First-principles data

Formula, Case, Method, Remark, Result
clean Ru(0001) surface, "reaction Ru(EtCp)(dmpd) → C14H19Ru* + H* (by C-H scission; Ru(EtCp)(dmpd) = (2,4-dimethylpentadienyl)(ethylcyclopentadienyl)ruthenium) at a full inhibitor layer of bis(dimethylamino)dimethylsilane (bound by SiMe2(NMe2)2 → SiC6H17N2* + ½ H2; 1.9 per nm²), 1.57 nm² cell, gas at 10 Pa", transition-state theory on rev-vdW-DF2//r2SCAN+rVV10, "not checked against measurements; an unconfirmed saddle; the inhibitors move aside, over an unknown barrier; with estimated vibrations", activation energy for reaction out of the adsorbed state from the Arrhenius equation at 250 °C 0.92 eV; log10(k/s⁻¹) from the adsorbed state at 250 °C 5.1; base-10 logarithm of the reverse rate coefficient in s⁻¹ at 250 °C 7.0; lg of the reactive collision probability at the surface at 250 °C -8.4
"methylated amorphous SiO2 as a model for SiOCH, with 2.8 Si–CH3 nm⁻² and 1.4 OH nm⁻²", "reaction OH* + HCOOH → O2CH* + H2O, 1.45 nm² cell, gas at 10 Pa", transition-state theory on rev-vdW-DF2//r2SCAN+rVV10, this method missed its lab check on sticking probabilities; one patch of a glass that a learned potential made; the saddle covers only part of the step; the slab may have a lower form, activation energy for reaction out of the adsorbed state from the Arrhenius equation at 250 °C 0.88 eV; log10(k/s⁻¹) from the adsorbed state at 250 °C 2.9; base-10 logarithm of the reverse rate coefficient in s⁻¹ at 250 °C 7.0; lg of the reactive collision probability at the surface at 250 °C -7.7
amorphous Al2O3 with 7.2 OH/nm², "reaction O-H* + MoCl5 → O-MoCl4* + HCl at a full inhibitor layer of (dimethylamino)trimethylsilane (bound by SiMe3(NMe2) + H* → SiC3H9* + C2H7N; 2.7 per nm²), 1.11 nm² cell, gas at 10 Pa", transition-state theory on optB88-vdW//r2SCAN+rVV10, not checked against measurements; one patch of a glass that a learned potential made; the slab has a lower form; with estimated vibrations, activation energy for reaction out of the adsorbed state from the Arrhenius equation at 400 °C 1.12 eV; log10(k/s⁻¹) from the adsorbed state at 400 °C 3.3; base-10 logarithm of the reverse rate coefficient in s⁻¹ at 400 °C 12.5; lg of the reactive collision probability at the surface at 400 °C -7.7
bare TiN(100), "reaction BuNH2 → C4H10N* + H* (by C-H scission, on the surface's metal atoms; BuNH2 = butylamine), 1.16 nm² cell, gas at 10 Pa", transition-state theory on r2SCAN+rVV10, this method missed its lab check on sticking probabilities, activation energy for reaction out of the adsorbed state from the Arrhenius equation at 250 °C 1.59 eV; log10 of the first-order pre-exponential factor for reaction of the adsorbed species in s⁻¹ at 250 °C 12.3; log10(k/s⁻¹) from the adsorbed state at 250 °C -3.0; base-10 logarithm of the reverse rate coefficient in s⁻¹ at 250 °C 2.3; lg of the reactive collision probability at the surface at 250 °C -9.0
"amorphous Si3N4, surface groups: 4.3 NH2/nm² + 4.3 NH/nm²", "reaction N-H* + SiH3Cl → N-SiH3* + HCl, 1.16 nm² cell, gas at 10 Pa", transition-state theory on r2SCAN+rVV10, this method missed its lab check on sticking probabilities; its edge-sharing tetrahedra may be unusually reactive; one patch of a glass that a learned potential made; the slab has a lower form, activation energy for reaction out of the adsorbed state from the Arrhenius equation at 250 °C 0.66 eV; log10 of the first-order pre-exponential factor for reaction of the adsorbed species in s⁻¹ at 250 °C 12.9; log10(k/s⁻¹) from the adsorbed state at 250 °C 6.5; lg of the reactive collision probability at the surface at 250 °C -3.6
bare Mo(110), "reaction MoO2Br2 → MoOBr2* + O* at a full inhibitor layer of acetylacetone (enol) (bound by Hacac → C5H7O2* + ½ H2; 3.3 per nm²), 1.54 nm² cell, gas at 10 Pa", transition-state theory on r2SCAN+rVV10, "not checked against measurements; from a constrained structure, not a true saddle; the adsorbed precursor is ionized, so this holds only at about one per cell; the top may be a constrained point on the way into the layer; with estimated vibrations", "activation energy for reaction out of the adsorbed state from the Arrhenius equation at 400 °C 0.50 eV; log10 of the first-order pre-exponential factor for reaction of the adsorbed species in s⁻¹ at 400 °C 12.4; log10(k/s⁻¹) from the adsorbed state at 400 °C 8.6; base-10 logarithm of the per-site forward rate in s⁻¹ at 400 °C, assuming no reverse reaction 1.0"
clean Cu(111) surface, "reaction Ru(EtCp)2 → C14H17Ru* + H* (by C-H scission; Ru(EtCp)2 = bis(ethylcyclopentadienyl)ruthenium) at a full inhibitor layer of butylamine (bound by BuNH2 → C4H10N* + ½ H2; 6.1 per nm²), less one molecule per cell,, 1.48 nm² cell, gas at 10 Pa", transition-state theory on r2SCAN+rVV10, not checked against measurements; an unconfirmed saddle; with estimated vibrations, activation energy for reaction out of the adsorbed state from the Arrhenius equation at 250 °C 2.00 eV; log10 of the first-order pre-exponential factor for reaction of the adsorbed species in s⁻¹ at 250 °C 13.9; log10(k/s⁻¹) from the adsorbed state at 250 °C -5.4; base-10 logarithm of the reverse rate coefficient in s⁻¹ at 250 °C 8.4; lg of the reactive collision probability at the surface at 250 °C -17.6
bare W(110), "reaction Hf(NMe2)4 → C8H23HfN4* + H* (by C-H scission; Hf(NMe2)4 = tetrakis(dimethylamido)hafnium) at a full inhibitor layer of isopropanol (bound by iPrOH → C3H7O* + ½ H2; 4.0 per nm²), less one molecule per cell,, 1.48 nm² cell, gas at 10 Pa", transition-state theory on optB88-vdW//r2SCAN+rVV10, "not checked against measurements; from a constrained structure, not a true saddle; with estimated vibrations", activation energy for reaction out of the adsorbed state from the Arrhenius equation at 250 °C 0.86 eV; log10(k/s⁻¹) from the adsorbed state at 250 °C 0.3; base-10 logarithm of the reverse rate coefficient in s⁻¹ at 250 °C 4.2; lg of the reactive collision probability at the surface at 250 °C -11.6
amorphous HfO2 with 6.7 OH/nm², "reaction O-H* + HfCp2Me2 → O-Hf(C5H5)2Me* + CH4 (HfCp2Me2 = bis(cyclopentadienyl)dimethylhafnium) at a full inhibitor layer of trimethoxy(propyl)silane (bound by Si(nPr)(OMe)3 + H* → SiC5H13O2* + CH4O; 2.5 per nm²), 1.19 nm² cell, gas at 10 Pa", transition-state theory on HSE06-D3(BJ)//r2SCAN+rVV10, "not checked against measurements; from a constrained structure, not a true saddle; one patch of a glass that a learned potential made; with estimated vibrations", activation energy for reaction out of the adsorbed state from the Arrhenius equation at 250 °C 3.70 eV; log10(k/s⁻¹) from the adsorbed state at 250 °C -24.4; lg of the reactive collision probability at the surface at 250 °C -36.3
clean (001) surface of C54-TiSi2, "reaction Hf(NMe2)4 → C8H23HfN4* + H* (by C-H scission; Hf(NMe2)4 = tetrakis(dimethylamido)hafnium) at a full inhibitor layer of 3-hexyne (bound by hexyne → C6H9* + H*; 2.6 per nm²), less one molecule per cell,, 1.57 nm² cell, gas at 10 Pa", transition-state theory on optB88-vdW//r2SCAN+rVV10, "not checked against measurements; from a constrained structure, not a true saddle; the slab has a lower form; with estimated vibrations", activation energy for reaction out of the adsorbed state from the Arrhenius equation at 250 °C 1.18 eV; log10(k/s⁻¹) from the adsorbed state at 250 °C 1.8; base-10 logarithm of the reverse rate coefficient in s⁻¹ at 250 °C 1.1; lg of the reactive collision probability at the surface at 250 °C -4.8
amorphous Ta2O5 with 4.7 OH/nm², "reaction [C2H3O2]H* + Ru(EtCp)2 → [C2H3O2]Ru(EtCp)* + EtCpH (Ru(EtCp)2 = bis(ethylcyclopentadienyl)ruthenium) at a full inhibitor layer of acetic acid (bound by AcOH + OH* → C2H3O2* + H2O; 3.9 per nm²), 1.27 nm² cell, gas at 10 Pa", transition-state theory on HSE06-D3(BJ)//r2SCAN+rVV10, not checked against measurements; one patch of a glass that a learned potential made; the reference layer relaxed to a lower form; the slab has a lower form; with estimated vibrations, "activation energy for reaction out of the adsorbed state from the Arrhenius equation at 250 °C 1.79 eV; log10(k/s⁻¹) from the adsorbed state at 250 °C -3.5; base-10 logarithm of the reverse rate coefficient in s⁻¹ at 250 °C 8.0; Arrhenius desorption energy E_des of the gaseous product, T = 250 °C 0.67 eV; log10 of the rate coefficient for desorption of the gaseous product in s⁻¹ at 250 °C 8.5; lg of the reactive collision probability at the surface at 250 °C -14.2"